First-principles data

- Ga4BaSe7 (Pmn21): HSE06 computed VBM–CBM gap 2.70 eV [experimental value: Ga4BaSe7 (Pc): band gap = 2.64 eV]
- La12GaSn2VO24 (R-3): HSE06 computed VBM–CBM gap 1.78 eV